r2SCAN+rVV10 predicts that Y2Bi2O (C2/m) has a permittivity at 633 nm (ε1) of 7.7 and a permittivity at 633 nm (ε2) of 13.

r2SCAN gives La₅RhIn₂ intermetallic (Pbam) a colour CIELAB (L*) of 79, a colour CIELAB (a*) of -2, a colour CIELAB (b*) of 7 and a colour CIELAB (C*) of 7.

r2SCAN + SOC predicts that Cs₂HgSb₄S₈ (P1̄) has a valence spin splitting of 0.00 meV, a valence spin splitting coefficient α of 0.00 eV Å, a conduction spin splitting of 0.00 meV and a conduction spin splitting coefficient α of 0.00 eV Å.

r2SCAN+U gives Rb2KCeCl6 (P21/c) a distance to the next valence band of its spin of 0.00 eV and a distance to the valence top of the other spin of 2.32 eV.